- amorphous InGaZnO4 generated with a cooling rate of 3 K/ps, O atom (bonded to 3 In and 1 Zn; 2.94 Å from the defect) at an O vacancy holding two H (charge 0; as two H on metals; the missing O was bonded to 3 In and 1 Zn; nearest metals Zn at 1.9 Å, In at 2.2 Å, In at 2.2 Å, In at 2.3 Å and Ga at 3.1 Å): r²SCAN (remark: not checked against measurements; a learned potential made the glass; with the core hole its sign may differ) O 1s BE shift (initial state only) vs. mean O BE of the defect-free film 0.38 eV, initial-state contribution to the O 1s binding energy shift, referenced to the same atom with no defect present 0.10 eV